DFT results

monoclinic HfZrSi2O8 (space group C2/m, no. 12)
functional: r2SCAN meta-GGA
remark: doubtful
conduction-band effective mass: 1.24 m_e

trigonal ordered InSe0.625S0.375 (space group P3m1, no. 156)
functional: PBE+D3(BJ)
c13: 13.63 GPa
c33: 34.62 GPa
c44: 10.58 GPa

orthorhombic ordered Hf0.5Ti0.5O2 (space group Pmc21, no. 26)
functional: r2SCAN meta-GGA
calculated minimum direct energy gap: 3.518 eV

rhombohedral BaAl2ZrO6 (space group R32, no. 155)
functional: rigid-ion Morse (force field)
atomic volume: 10.9 Å^3/atom

Hf3TiO8 (space group Pmm2)
functional: DFT (PBE)
calculated density: 8.920 g cm⁻³
mean NN distance: 1.997 angstrom
lattice parameter a: 3.531 angstrom
b-axis lattice constant: 7.133 angstrom
c-axis lattice parameter: 5.258 angstrom
average distance from the Ti site to its 4 nearest neighbors: 1.948 angstrom

tetragonal Cu2Co3Ni3 (space group P4mm, no. 99)
functional: DFT (PBEsol)
mean density of states in a window of roughly ±0.2 eV centred on EF: 1.202 states/eV per atom
spin polarisation of the electronic states near the Fermi level: -70.31 %
highest spin moment of any atom: 1.672 μ_B

Mg2SSe (space group R3m)
functional: DFT (PBEsol)
atomic volume: 24.3 Å^3/atom

rhombohedral Si2CGe (space group R3m, no. 160)
functional: DFT (PBEsol)
atomic volume: 14.8 Å^3/atom

cubic LiPt (space group Pm-3m, no. 221)
functional: DFT (PBE)
calculated electronic band gap: 0.00 eV

tetragonal Mg3MnTe4 (space group P-4m2, no. 115), +2.25% biaxial strain in the (001) plane
functional: MACE-MPA-0 (machine-learned potential)
E_strained − E_unstrained: 3.840 meV atom⁻¹
⟨σ∥⟩ (tension positive): 0.791 GPa

elpasolite Cs2LiLaBr6 (space group Fm-3m)
functional: SevenNet-0 (machine-learned potential)
heat of formation: -1.98 eV/atom

triclinic Li6MnV2F18 (space group P1, no. 1)
functional: PBE+U
highest spin moment of any atom: 2.970 μ_B